(101)-oriented Y4Sc3 surface [I4/mmm, tetragonal], slab thickness = 13.6 Å by DFT (PBEsol) → density of states within about 0.2 eV of the Fermi energy 1.823 states/eV per atom
VTaO4 [P2/c, monoclinic] by DFT (PBEsol) → density of states within about 0.4 eV of the Fermi energy 0.445 states/eV per atom, spin polarization near the Fermi level 99.22 %, maximum local spin moment 1.533 Bohr magnetons